DFT results

Calculations on RhCl(PF3)2(a) → RhCl(PF3)(a) + PF3(a) on chlorine-precovered rhodium (211) at 5.6 Cl nm⁻² (1.78 nm² surface supercell) with rev-vdW-DF2 yield a dTS(Rh-P), breaking bond of 3.22 Å, a magnitude of the TS imaginary frequency with the slab atoms held fixed of 27 cm^-1, a net adsorbate charge at the transition state from Bader analysis of -0.13 e and a ΔZPE‡ (forward) of 0.00 eV.